First-principles data

La$_2$CoRhO$_6$ (space group R$\bar{3}$), (11$\bar{2}$0) face, 11.2 Å thick film by hybrid DFT (HSE06) -> largest single-site spin moment (m$_{max}$) 3.114 Bohr magnetons